ordered PbS0.2Se0.6Te0.2(010) surface (space group Cm), 8.7 Å slab by mBEEF → E_vac − E_VBM 5.01 eV
Rb2K2OBr2(100) surface (space group I4/mmm), 10.3 Å slab by LDA → E_vac − E_VBM 2.45 eV
BSe, C substituting for B (C_B) in a sheet, substituted fraction x = 1/32 by HSE06 (remark: doubtful) → E_vac − E_VBM 3.61 eV
Cs2TlAs(010) surface (space group Amm2), 8.4 Å slab by HLE16 → E_vac − E_VBM 2.49 eV
MgLu2TiO6 (space group R-3), (11-20) surface, 5.4 Å film by r2SCAN → E_vac − E_VBM 6.44 eV
M-type YTaO4(110) surface, 14.2 Å slab by r2SCAN → E_vac − E_VBM 5.51 eV
InAl2P2Sb(11-20) surface (space group P3m1), 4.1 Å slab by LDA → E_vac − E_VBM 5.70 eV
Ba2CdZnO2S2 (space group P3m1), (11-20) surface, 8.2 Å film by PBEsol → E_vac − E_VBM 4.47 eV
CaMgSb2(100) surface (space group Pmmn), 4.4 Å slab by r2SCAN+D3(BJ) → E_vac − E_VBM 4.43 eV
CaAg2GeS4(100) surface (space group I222), 10.2 Å slab by BEEF-vdW → E_vac − E_VBM 5.81 eV
CdTe (space group Pbca), (010) surface, 4.6 Å film by r2SCAN → E_vac − E_VBM 5.86 eV; vs measured: CdTe (F-43m): ionisation energy = 5.8 eV
GaAl2As3(010) surface (space group Pmn21), 12.1 Å slab by r2SCAN → E_vac − E_VBM 5.37 eV
InGeI3 (space group Cmcm), (110) surface, 4.1 Å film by PBEsol (remark: doubtful: the cell's symmetry or starting geometry may have kept it from a lower structure) → E_vac − E_VBM 5.70 eV
SmOF(010) surface (space group Pnma), 3.7 Å slab by r2SCAN → E_vac − E_VBM 5.65 eV
Cd4SnS5(110) surface (space group I4/mmm), 10.9 Å slab by r2SCAN+SOC → E_vac − E_VBM 4.61 eV
RaGa2Br6 (space group R3), sheet, 2 layers by r2SCAN+D3(BJ)+SOC (remark: doubtful) → E_vac − E_VBM 6.99 eV